compound & functional & result \\
\hline
GaSb/InₓAl₁₋ₓAs (x = 0.9375) interface, pseudomorphic on InAs(001) & HSE06 with spin–orbit coupling & electron barrier from the first layer into the second -0.827 eV; hole barrier from the first layer into the second 0.611 eV; calculated first layer's gap 0.610 eV; calculated second layer's gap 0.394 eV \\
In₀.₅Al₀.₄₃₇₅Ga₀.₀₆₂₅As/InP interface, pseudomorphic on InP(001) & HSE06 with spin–orbit coupling & electron barrier from the first layer into the second -0.130 eV; hole barrier from the first layer into the second 0.211 eV; calculated first layer's gap 1.30 eV; calculated second layer's gap 1.38 eV \\
AlₓGa₁₋ₓN (x = 0.125)/AlₓGa₁₋ₓN (x = 0.6875) interface, pseudomorphic on GaN(0001) & HSE06 with spin–orbit coupling & electron barrier from the first layer into the second 0.683 eV; calculated first layer's gap 3.47 eV; calculated second layer's gap 4.45 eV \\
InₓGa₁₋ₓSb (x = 0.1875)/AlSb interface, pseudomorphic on In₀.₁₈₇₅Ga₀.₈₁₂₅Sb(001) & HSE06 with spin–orbit coupling & electron barrier from the first layer into the second 0.662 eV; hole barrier from the first layer into the second 0.470 eV; calculated first layer's gap 0.372 eV; calculated second layer's gap 1.50 eV \\
β-(AlₓGa₁₋ₓ)₂O₃ (x = 0.375)/β-Al₁.₂₅In₀.₂₅Ga₀.₅O₃ interface, pseudomorphic on β-Ga₂O₃(001) & a dielectric-dependent hybrid with spin–orbit coupling & electron barrier from the first layer into the second 0.0152 eV; calculated first layer's gap 5.71 eV; calculated second layer's gap 5.92 eV \\
In0.4375Ga0.5625Sb/AlSb on In0.25Al0.75Sb(001) & HSE06 with spin–orbit coupling & electron barrier from the first layer into the second 0.669 eV; hole barrier from the first layer into the second 0.446 eV; calculated first layer's gap 0.256 eV; calculated second layer's gap 1.37 eV \\
Al₀.₉₃₇₅Ga₀.₀₆₂₅As₀.₁₈₇₅P₀.₈₁₂₅/AlₓGa₁₋ₓP (x = 0.5) interface, pseudomorphic on GaP(001) & HSE06 with spin–orbit coupling & electron barrier from the first layer into the second 0.274 eV; hole barrier from the first layer into the second -0.0879 eV; calculated first layer's gap 2.03 eV; calculated second layer's gap 2.21 eV \\
Al0.4375Ga0.5625N/AlN on GaN(0001) & HSE06 with spin–orbit coupling & electron barrier from the first layer into the second 0.864 eV; calculated first layer's gap 4.00 eV; calculated second layer's gap 5.08 eV \\
AlₓGa₁₋ₓAs (x = 0.125)/GaAs interface, pseudomorphic on GaAs(110) & HSE06 with spin–orbit coupling & electron barrier from the first layer into the second -0.0627 eV; hole barrier from the first layer into the second -0.0734 eV; calculated first layer's gap 1.44 eV; calculated second layer's gap 1.30 eV \\
InₓGa₁₋ₓAs (x = 0.625)/InAs₁₋ₓPₓ (x = 0.5625) interface, pseudomorphic on In₀.₅Al₀.₅As(001) & HSE06 with spin–orbit coupling & electron barrier from the first layer into the second 0.165 eV; hole barrier from the first layer into the second 0.191 eV; calculated first layer's gap 0.540 eV; calculated second layer's gap 0.895 eV \\
Si₁₋ₓGeₓ (x = 0.90625)/Si₀.₅₉₃₇₅Ge₀.₂₈₁₂₅Sn₀.₁₂₅ interface, pseudomorphic on Ge(001) & HSE06 with spin–orbit coupling & electron barrier from the first layer into the second -0.254 eV; hole barrier from the first layer into the second 0.239 eV; calculated first layer's gap 0.776 eV; calculated second layer's gap 0.761 eV \\
In₀.₉₃₇₅Al₀.₀₆₂₅As₀.₆₈₇₅P₀.₃₁₂₅/InAs₁₋ₓPₓ (x = 0.5) interface, pseudomorphic on AlP₀.₂₅Sb₀.₇₅(001) & HSE06 with spin–orbit coupling & electron barrier from the first layer into the second 0.00189 eV; hole barrier from the first layer into the second 0.0589 eV; calculated first layer's gap 0.749 eV; calculated second layer's gap 0.810 eV \\